Computed values

With r2SCAN, we obtain for the recoil ejection of ZrBr2 from the surface of m-ZrO2(-111) (bare, then O exchanged for 2 Br, 5.3/nm²) (Zr at z_top − 1.93 Å (z_top = highest atom), ZrBr2 kicked as one unit along the outward normal, bonded to the surface via 2 Zr-O and 2 Zr-Br, A = 1.33 nm², T = 0 K) a mean Zr–O anchoring bond length, pre-kick of 2.09 Å, a mean Zr–Br anchoring bond length, pre-kick of 3.10 Å, a group-internal mean Zr–Br bond length, pre-kick of 2.50 Å, a Q_Bader(group) before recoil of 1.23 e, an initial Bader charge of the Zr recoil atom of 2.34 e and an avg. Bader charge (bonded Br neighbors, pre-kick) of -0.61 e.